When ordered Y₃Zn₂Al₀.₅Ga₀.₅ (C2/m) is calculated with vdW-DF-cx, the D(E) averaged from about 0.4 eV below to about 0.4 eV above E_F is 0.791 states/eV per atom. We ran r2SCAN+D3(BJ)-ATM on ordered Ga₀.₂₅Al₁.₇₅NAs (R3m) and found that its D(E) averaged from about 0.4 eV below to about 0.4 eV above E_F is 0.075 states/eV per atom.